First-principles data

PBEsol predicts that In2GaPSb2 (#119) (remark: without LO-TO splitting) has a highest optical phonon frequency at Γ of 283 cm-1.